According to ωB97X-D3(BJ), the product complex of the gas-phase silylation NbH3Cp2 + SiH4 → NbH3(SiH3)Cp + CpH (in the singlet electronic state) has a Nb-C distance (bond that the reaction breaks) of 2.29 Å, a Nb-C Mayer bond order (bond that the reaction breaks) of 2.45, a H-Si distance (bond that the reaction breaks) of 2.98 Å, a H-Si Mayer bond order (bond that the reaction breaks) of 0.00, a Nb-Si distance (bond that the reaction forms) of 2.69 Å and a Nb-Si Mayer bond order (bond that the reaction forms) of 0.46.